Computed values

PBEsol predicts that HfTiO4 (P4/nbm) (started as Pban) has a total energy with respect to the P4/nbm structure of 0.000 meV per atom. revPBE predicts that ordered Zr$_{0.5}$Ti$_{0.5}$S$_{2}$ (P4/nbm) (started as Pban) has a total energy with respect to the P4/nbm structure of 0.000 meV per atom.